DFT results

## ZnTe in R-3m, sheet, 1 layer
r2SCAN+D3(BJ) results
E_vac − E_VBM: 5.27 eV
observed: ZnTe (F-43m): ionisation energy 5.79 eV

## KCuTe in P-6m2, (11-20) surface, 6.6 Å film
DFT (PBEsol) results
E_vac − E_VBM: 4.10 eV

## AgHgSI(010) surface in No. 19, 3.8 Å slab
DFT (r2SCAN) results
E_vac − E_VBM: 5.81 eV

## CaHfN2(11-20) surface in No. 166, 11.4 Å slab
SCAN+rVV10 results
E_vac − E_VBM: 3.26 eV

## RbGeSbBr6 in P312, (11-20) surface, 10.8 Å film
DFT (PBEsol) results
E_vac − E_VBM: 6.26 eV

## YBiO4 in C2/c, (010) surface, 5.5 Å film
hybrid DFT (HSE06) results
E_vac − E_VBM: 8.01 eV

## InAl2As3(100) surface in No. 31, 8.2 Å slab
r2SCAN+D3(BJ)-ATM results
E_vac − E_VBM: 5.51 eV

## ordered Si0.5Ge0.5(0001) surface in No. 187, 12.9 Å layer with hydrogen surface passivation
HSE06@PBE results
E_vac − E_VBM: 4.64 eV

## CsLiHgF6(11-20) surface in No. 149, 8.2 Å slab
DFT (PBEsol) results
remark: doubtful: the cells may differ in a second way, such as a distortion that only some of them made, so their differences needn't come from the stated change
E_vac − E_VBM: 7.46 eV

## WMo2Se6 in No. 8, sheet, layer count 2
r2SCAN+D3(BJ) results
remark: doubtful
E_vac − E_VBM: 5.23 eV

## Y2SSeH2(11-20) surface in No. 164, 7.5 Å slab
WC results
E_vac − E_VBM: 5.09 eV

## ZrSnS4(110) surface in No. 74, 5.1 Å slab
HSE03 results
E_vac − E_VBM: 6.52 eV

## HfSn2SiO8(001) surface in No. 71, 10.0 Å slab
hybrid DFT (HSE06) results
E_vac − E_VBM: 7.90 eV

## CdSnSb2 in I-42d, (110) surface, 13.8 Å film
DFT (r2SCAN) results
E_vac − E_VBM: 4.78 eV

## Rb2ZrBr6, (111) film, with a thickness of about 12 Å, orientation given in the ordered crystal's own axes
DFT (r2SCAN) results
E_vac − E_VBM: 6.61 eV

## BaAl2Ti2O8(10-11) surface in No. 147, 4.1 Å slab
DFT (PBEsol) results
E_vac − E_VBM: 6.51 eV

## KNa4I5 in I4/mmm, (110) surface, 9.8 Å film
MS-PBEl results
E_vac − E_VBM: 5.93 eV

## ordered GeSe0.5Te0.5, sheet, at an in-plane biaxial strain of +0.75%
hybrid DFT (HSE06) results
E_vac − E_VBM: 4.45 eV

## AcCuF6(11-20) surface in No. 166, 3.6 Å slab
vdW-DF2 results
E_vac − E_VBM: 8.52 eV

## AuBiTe(001) surface in No. 198, 3.4 Å slab
hybrid DFT (HSE06) results
E_vac − E_VBM: 5.08 eV

## ZrSnO4(001) surface in No. 15, 7.6 Å slab
DFT-LDA results
E_vac − E_VBM: 6.91 eV

## Al2BP3, (100) film, ca. 7 Å thick, in the ordered crystal's own setting, outermost P sites occupied by Sb
hybrid DFT (HSE06) results
E_vac − E_VBM: 5.39 eV

## InGa2TeSe2 in No. 8, sheet, layer count 1
PBE0@PBE results
remark: doubtful
E_vac − E_VBM: 6.00 eV

## CsLiTlBi(11-20) surface in No. 160, 4.9 Å slab
optB88-vdW results
E_vac − E_VBM: 3.54 eV

## La3AgO6(110) surface in No. 10, 6.4 Å slab
DFT (r2SCAN) results
E_vac − E_VBM: 5.57 eV

## Ba2Au2Sn(010) surface in No. 71, 6.4 Å slab
DFT (r2SCAN) results
E_vac − E_VBM: 2.91 eV

## In2GaP2As(010) surface in No. 8, 8.2 Å slab
hybrid DFT (HSE06) results
E_vac − E_VBM: 5.55 eV

## SrMnF6(11-20) surface in No. 166, 7.1 Å slab
PBEsol+U results
E_vac − E_VBM: 8.99 eV

## IrAsTe(100) surface in No. 14, 12.4 Å slab
hybrid DFT (HSE06) results
E_vac − E_VBM: 5.13 eV

## Mg2HgZnTe4(11-20) surface in No. 156, 6.7 Å slab
HSEsol results
E_vac − E_VBM: 6.00 eV

## alpha-cristobalite BeF2 in P41212, (001) surface, 9.9 Å film
hybrid DFT (HSE06) results
E_vac − E_VBM: 11.04 eV

## ScAsSe(001) surface in No. 62, 18.1 Å slab
DFT (r2SCAN) results
E_vac − E_VBM: 5.05 eV